We ran r2SCAN on ZrMo (P4/nmm) and found that its Fermi-level density of states is 0.90 per eV per atom.

We ran r2SCAN on VFePd4 (Pmmm, #47) and found that its Fermi-level density of states is 0.67 per eV per atom.

When Ba2Zn3Sn (Fmmm) is calculated with r2SCAN, the Fermi-level density of states is 0.43 per eV per atom.

We ran r2SCAN on SmOs2Si2 (I4/mmm, #139) and found that its Fermi-level density of states is 0.49 per eV per atom.

When Sr2LaInN (P4/mmm, #123) is calculated with r2SCAN+rVV10, the Fermi-level density of states is 0.34 per eV per atom.

When Zr6PTe2 (P-62m, #189) is calculated with r2SCAN, the Fermi-level density of states is 1.10 per eV per atom.

When Ir4AgB3 (Pmmm, #47) is calculated with r2SCAN, the Fermi-level density of states is 0.33 per eV per atom.

When Sc2PTe (R3m, #160) is calculated with r2SCAN, the Fermi-level density of states is 0.53 per eV per atom.

When ZrMn4Al (F-43m, #216) is calculated with r2SCAN, the Fermi-level density of states is 0.71 per eV per atom.

We ran r2SCAN on Y2TiCo2 (Immm, #71) and found that its Fermi-level density of states is 0.69 per eV per atom.

We ran r2SCAN on Sr3RhZn (Pmmn, #59) and found that its Fermi-level density of states is 0.60 per eV per atom.

We ran r2SCAN+rVV10 on Ba3Pd6Sb2As (P-3m1) and found that its Fermi-level density of states is 0.51 per eV per atom.